DFT results

crystal; symmetry; theory; average Bader volume of Sr [Å³]; average Bader volume of Ni [Å³]; average Bader volume of Sb [Å³]
SrNiSb; P6_3/mmc; r2SCAN+rVV10; 19.7; 20.6; 34.6